{"formula": "the reaction SiHCl3* → SiHCl2* + Cl* on Si-terminated CoSi2(111) precovered with 9.0 Cl per nm²", "case": "1.12 nm² cell", "xc": "RPBE//rev-vdW-DF2", "remark": "the barrier may be too high, as the path starts above the reactants' lowest state; the saddle has no imaginary mode on a rigid slab; may include a further rebuilding of the surface; the saddle is mainly another motion than the bond's breaking", "energy of the transition state relative to the gas-phase reactant [eV]": 5.33, "energy of the transition state less that on the clean surface, both relative to the gas [eV]": 3.79}
{"formula": "aqueous oxidation of the Ge-Ge bond of Ge(OH)2-Ge on an edge of a ten-atom cage cut from germanium and capped with H, as on a (100) face (a cluster model of germanium) by HO2⁻", "case": "stepwise oxidation mechanism, 3 additional explicit waters, etchant concentration 1 mol/L", "xc": "ωB97M-V/SMD//B3LYP-D4", "remark": "this method missed its lab check; ωB97M-V's barriers for Ge and SiGe are far above those from measured etch rates", "Gibbs energy barrier at 25 °C (largest rise from the reactants or any minimum reached first) [kJ/mol]": 67.4, "log10 of the Eyring rate per bond in s⁻¹ (25 °C, 1 mol/L of etchant)": 1.0, "log10 of the second-order Eyring rate constant per bond in L mol⁻¹ s⁻¹ (25 °C, dilute limit)": 1.0}
{"formula": "IrAl(110)/O-terminated α-quartz SiO2(0001) coincidence interface with Ir substituted on Al sites", "case": "SiO2 strained 1.4% and -0.6% to fit a 10:6 surface-cell match at 0°, antisite density one per 1.27 nm²", "xc": "r2SCAN meta-GGA", "remark": "not checked against measurements; an idealized interface, with no sites tried inside the SiO2; the partner has distorted; the host has moments that may be an artifact; the conductor would break within itself first; the fracture surfaces are metastable; the bare oxygen-rich face may have a lower form", "free-surface segregation energy from a substitutional site in bulk IrAl (negative if bound) (antisite atom on the IrAl fracture surface) [eV]": -1.83}
{"formula": "dissociation of adsorbed CH3CH2OH into CH3CHOH* and H* on Rh(111) bearing 1.3 hexafluoroacetylacetonate per nm²", "case": "1.57 nm² cell, hfac: hexafluoroacetylacetonate", "xc": "optB88-vdW//rev-vdW-DF2", "remark": "the same calculation in rev-vdW-DF2 missed its lab check on clean surfaces' barriers", "activation barrier from the adsorbed reactant [eV]": 0.93, "reverse activation barrier from the separately adsorbed products [eV]": 0.79}
{"formula": "α-cristobalite SiO2(101) surface with 4.9 NH2/nm²", "case": "band of the Si-N stretch of NH bonded to Hf and Si (one mode per cell) at the reacting site after the step N-H* + Hf(NEtMe)4 → N-Hf(NEtMe)3* + HNEtMe, simulation cell of 1.6 nm²", "xc": "DFT (PBEsol)", "remark": "one of several forms of this termination; the product may have lower forms", "mean length of the stretching bonds [Å]": 1.700}
{"formula": "gas-phase dissociation SiI(NMe2)2 → SiI(NMe2) + NMe2", "xc": "CCSD(T)//ωB97X-D3(BJ)", "remark": "not checked against measurements", "bond dissociation energy at 0 K [eV]": 2.03}
{"formula": "Ru self-diffusion along the (10-13)[1-210] symmetric tilt grain boundary in hcp Ru", "xc": "r2SCAN meta-GGA", "remark": "this method missed its lab check", "formation energy of the Ru vacancy [eV]": 1.98, "formation energy of the Ru self-interstitial [eV]": 4.39}
{"formula": "interstitial O atom near the interface of a Si4O5N2 layer on Si(001)", "case": "in a-Si4O5N2, 2.7 Å from interface 1, nearest neighbours 1 N + 1 Si (q = 0) and 2 Si (q = -2)", "xc": "HSE06 hybrid DFT", "remark": "one site in one model; shallow levels aren't counted", "stable charge with the Fermi level at the VBM of Si [e]": 0.00, "stable charge with the Fermi level at the CBM of Si [e]": -2}